First-principles data

When orthorhombic IrPtO4 (Cmmm, No. 65) (+1% [100] uniaxial strain) is calculated with MACE-MPA-0 (machine-learned potential), the E(ε) − E(0) is 0.946 meV/atom and the tension-positive uniaxial stress is 2.668 GPa.